DFT results

carbon dioxide [P3₁21], (0001) slab, d_slab = 7.7 Å / PBE / ionization potential: 9.32 eV
Cu₄OS [P4̄3m], (110) slab, d_slab = 9.6 Å / LAK / ionization potential: 5.29 eV
HfS2 [P63mc], sheet, 4 layers / PBE (remark: doubtful) / ionization potential: 6.36 eV
CuPt-type In₀.₅Al₀.₅P, (112̄0) slab, d_slab = 6.0 Å / PBE / ionization potential: 5.46 eV
Al5P3As2 [R3m], (11-20) surface, 3.9 Å film / PBEsol / ionization potential: 5.87 eV
AlBN₂ [Cm], (010) slab, d_slab = 4.1 Å / PBEsol / ionization potential: 4.91 eV
ZnCl2 [Pna21], (100) surface, 12.8 Å film / PBE / ionization potential: 7.09 eV
t-zirconium dioxide, (100) slab, d_slab = 7.2 Å / PBEsol / ionization potential: 6.07 eV